First-principles data

- AlSnS₂ (I4/mcm): optB86b-vdW electronic DOS in a window of about ±0.2 eV centered on the Fermi energy 0.323 states/eV per atom
- Cr₈N (100) surface (P4₂/mnm), 4.1 Å film: DFT (LDA) electronic DOS in a window of about ±0.2 eV centered on the Fermi energy 1.132 states/eV per atom